Within DFT (r2SCAN), an O atom (bonded to 1 In and 2 Ga; 3.34 Å from the defect) at interstitial H (charge -1; as a hydroxyl; nearest metals Ga at 2.5 Å, Ga at 2.7 Å, In at 2.8 Å, In at 3.0 Å and Ga at 3.2 Å) in amorphous In-Ga-Zn oxide (In:Ga:Zn = 2:3:1) (remark: such values missed their lab check; a learned potential made the glass; it may ionize in a larger cell; metals trap two of the electrons, and in HSE06 such forms are almost never as stable as charge +1) is found to have a ¹⁷O quadrupolar coupling constant C_Q of 4.20 MHz and a η (EFG) of 0.51.